First-principles data

Compound; Space group; System; Theory; First-shell Rh bond distance (max.) [angstrom]; Lattice strain perpendicular to the (100) planes [%]
Ru2Rh; Cmcm; -2% biaxial strain in the (100) plane; r2SCAN meta-GGA; 2.738; 1.492